DFT results

Crystal & Symmetry & Case & Functional & V/N [Å^3/atom] \\
\hline
half-Heusler PtTiGe & - & (111) in-plane biaxial strain of -0.5% & r²SCAN & 17 \\
CuGaF4 & Cmmm & - & PBE+D3(BJ) & 13 \\